compound; system; method; remark; energy relative to N on the surface [eV]
N at a subsurface interstitial site of Mo(110); 6 N* per cell, areal density 10.7 nm⁻², weakest-binding one moved to its minimum-energy site 2.15–4.3 Å under the surface, other N* staying adsorbed; RPBE on rescaled rev-vdW-DF2 geometries; "the same calculation in rev-vdW-DF2 missed its lab check on pure metals; a whole plane shifted sideways, so it may depend on the slab's size"; 0.65
subsurface N_i in RuAl(100) (Al termination); 7 N* per cell, areal density 9.8 nm⁻², weakest-binding one moved to its minimum-energy site 2.15–4.3 Å under the surface, other N* staying adsorbed; BEEF-vdW on rescaled rev-vdW-DF2 geometries; the same calculation in rev-vdW-DF2 missed its lab check on pure metals; 1.51
subsurface interstitial N under the Ni/Si-terminated NiSi(111) surface; axes b < a < c, the most weakly bound atom of an adsorbed layer of 10.4 N atoms/nm² (8 per cell), with the others left on the surface, most stable site up to 2.15 Å deep; RPBE on rescaled rev-vdW-DF2 geometries; "the same calculation in rev-vdW-DF2 missed its lab check on pure metals; a whole plane shifted sideways, so it may depend on the slab's size; metastable, as a structure with a displaced host atom lies lower"; 0.54
N at a subsurface interstitial site of Ru(0001); 6 N* per cell, areal density 10.5 nm⁻², weakest-binding one moved to its minimum-energy site 2.15–4.3 Å under the surface, other N* staying adsorbed; rev-vdW-DF2; "this method missed its lab check on pure metals; reference state: metastable, as a structure with two adatoms bonded lies lower"; 1.01
subsurface N_i beneath Al/Sc-terminated Al3Sc(111); 4.6 N/nm² adlayer (4 per cell), weakest-bound atom placed in its most stable position at most 2.15 Å beneath the surface, all others adsorbed; r2SCAN+rVV10 on rescaled rev-vdW-DF2 geometries; the same calculation in rev-vdW-DF2 missed its lab check on pure metals; 0.11
nitrogen interstitial in the subsurface region of tetragonal MoSi2(112) (Si-terminated); 4.8 N/nm² adlayer (4 per cell), weakest-bound atom placed in its most stable position at most 2.15 Å beneath the surface, all others adsorbed; rev-vdW-DF2; this method missed its lab check on pure metals; 1.55
subsurface interstitial N under the Si-terminated C54-TiSi2(111) surface; axes a < b < c, the most weakly bound atom of an adsorbed layer of 4.4 N atoms/nm² (3 per cell), with the others left on the surface, most stable site 2.15 to 4.3 Å deep; BEEF-vdW on rescaled rev-vdW-DF2 geometries; "the same calculation in rev-vdW-DF2 missed its lab check on pure metals; the clean surface is partly reconstructed"; 1.94
subsurface nitrogen occupying an interstitial position in Al-terminated theta-CuAl2(001); 7 N* per cell, areal density 9.6 nm⁻², weakest-binding one moved to its minimum-energy site 2.15–4.3 Å under the surface, other N* staying adsorbed; RPBE on rescaled rev-vdW-DF2 geometries; "the same calculation in rev-vdW-DF2 missed its lab check on pure metals; the layer reconstructs the surface, and other reconstructions may be lower; a whole plane shifted sideways, so it may depend on the slab's size; metastable, as a structure with another adatom moved lies lower; reference state: metastable, as a structure with another adatom moved lies lower"; -0.37
N at a subsurface interstitial site of Ir(111); 5.2 N/nm² adlayer (3 per cell), weakest-bound atom placed in its most stable position at most 2.15 Å beneath the surface, all others adsorbed; rev-vdW-DF2; "this method missed its lab check on pure metals; reference state: metastable, as a structure with two adatoms bonded lies lower"; 1.83
subsurface interstitial N under the Rh(111) surface; the most weakly bound atom of an adsorbed layer of 5.3 N atoms/nm² (3 per cell), with the others left on the surface, most stable site 2.15 to 4.3 Å deep; RPBE on rescaled rev-vdW-DF2 geometries; the same calculation in rev-vdW-DF2 missed its lab check on pure metals; 1.91